DFT results

We ran DFT (PBEsol) on La2ScAlO6 (R-3) (+0.8% biaxial strain in the (0001) plane) and found that its calculated VBM–CBM gap is 4.28 eV.
We ran PBE+D3 on Mg2AuGe (F-43m) (with the lattice vectors of Mg2CuGe) and found that its calculated VBM–CBM gap is 0.00 eV.
When Pb2AlNbO6 (P4/mmm) is calculated with DFT-LDA, the calculated VBM–CBM gap is 0.72 eV.
We ran GLLB-SC on GaBN2 (P-62m) (2 GPa) and found that its calculated VBM–CBM gap is 4.56 eV.